Simulation summary

At the r2SCAN+rVV10 level, the reaction Ru(tmm)(CO)3 → Ru(tmm)(CO)3* (between the inhibitors; Ru(tmm)(CO)3 = tricarbonyl(trimethylenemethane)ruthenium) at a full inhibitor layer of butanal (bound by butanal → C4H7O* + ½ H2; 4.0 per nm²), less one molecule per cell, on bare W(110) surface (in-plane cell area 1.48 nm²) (remark: not checked against measurements; the inhibitors move aside, over an unknown barrier; the top may be a constrained point on the way into the layer; the top may be too high) shows a transition-state energy (relative to the separated reactants) of 0.03 eV and an activation barrier (from the adsorbed state) of 0.94 eV. According to r2SCAN+rVV10, the reaction HfCp(NMe2)3 → Hf(C5H5)(NMe2)2* + NMe2* (HfCp(NMe2)3 = (cyclopentadienyl)tris(dimethylamido)hafnium) at a full inhibitor layer of isopropanol (bound by iPrOH → C3H7O* + ½ H2; 3.4 per nm²), less one molecule per cell, on bare Cu(111) surface (in-plane cell area 1.48 nm²) (remark: not checked against measurements; a lower path may exist; the inhibitors move aside, over an unknown barrier) has a transition-state energy (relative to the separated reactants) of 1.36 eV, an activation barrier (from the adsorbed state) of 2.46 eV and a shift of the transition-state energy by the inhibitor (inhibited less uninhibited surface, each at its best site) of 2.13 eV. According to optB88-vdW//r2SCAN+rVV10, the reaction [C5H7O2]* + RuCpEt(CO)2 → [C5H7O2]Ru(C5H5)Et(CO)* + CO (RuCpEt(CO)2 = dicarbonyl(cyclopentadienyl)(ethyl)ruthenium) at a full inhibitor layer of acetylacetone (enol) (bound by Hacac → C5H7O2* + ½ H2; 3.4 per nm²), less one molecule per cell, on clean TiN(100) surface (in-plane cell area 1.78 nm²) (remark: not checked against measurements; from a constrained structure, not a true saddle; other bonds change too) has a transition-state energy (relative to the separated reactants) of 2.57 eV. At the rev-vdW-DF2//r2SCAN+rVV10 level, the reaction O-H* + Hf(NMe2)4 → O-Hf(NMe2)3* + HNMe2 (Hf(NMe2)4 = tetrakis(dimethylamido)hafnium) at a full inhibitor layer of (3-aminopropyl)triethoxysilane (bound by APTES + H* → SiC7H18NO2* + C2H6O; 1.7 per nm²) on amorphous HfO2 with 6.7 OH per nm² (1.19 nm² cell) (remark: not checked against measurements; from a constrained structure, not a true saddle; one patch of a glass that a learned potential made; the true top may be higher) shows a transition-state energy (relative to the separated reactants) of 0.88 eV and an activation barrier (from the adsorbed state) of 1.67 eV. At the optB88-vdW//r2SCAN+rVV10 level, the reaction Ru(tmm)(CO)3 → C7H5O3Ru* + H* (by C-H scission; Ru(tmm)(CO)3 = tricarbonyl(trimethylenemethane)ruthenium) at a full inhibitor layer of benzenethiol (bound by PhSH → C6H5S* + ½ H2; 1.9 per nm²) on bare Ru(0001) surface (in-plane cell area 1.57 nm²) (remark: not checked against measurements; the inhibitors move aside, over an unknown barrier; the top may be a constrained point on the way into the layer) shows a transition-state energy (relative to the separated reactants) of 0.63 eV, an activation barrier (from the adsorbed state) of 1.32 eV and a shift of the transition-state energy by the inhibitor (inhibited less uninhibited surface, each at its best site) of 3.35 eV. At the rev-vdW-DF2//r2SCAN+rVV10 level, the reaction Ru(tmm)(CO)3 → Ru(tmm)(CO)2* + CO (Ru(tmm)(CO)3 = tricarbonyl(trimethylenemethane)ruthenium) at a full inhibitor layer of (dimethylamino)trimethylsilane (bound by SiMe3(NMe2) + H* → SiC3H9* + C2H7N; 2.5 per nm²), less one molecule per cell, on (101)-oriented α-cristobalite SiO₂ with single ≡Si–OH groups at a surface concentration of 4.9 nm⁻² (in-plane cell area 1.63 nm²) (remark: not checked against measurements) shows a transition-state energy (relative to the separated reactants) of 1.26 eV, an activation barrier (from the adsorbed state) of 1.89 eV, a shift of the transition-state energy by the inhibitor (inhibited less uninhibited surface, each at its best site) of 0.06 eV, a reaction energy (from the separated reactants to the adsorbed products) of 0.88 eV and a reaction energy (from the separated reactants to the separated products) of 1.12 eV.